Compound; Theory; Remark; Q along [11̄00] (formation + migration) [eV]; Q along [112̄6̄] (formation + migration) [eV]; Activation energy in the easiest direction minus the bulk value [eV]; Activation energy in the easiest direction minus the bulk value, plus the segregation energy [eV]
O diffusion along the (11-21)[1-100] symmetric tilt grain boundary in hcp Ti; PBEsol; the same calculation in r2SCAN missed its lab check; 1.93; 1.93; -0.27; -0.26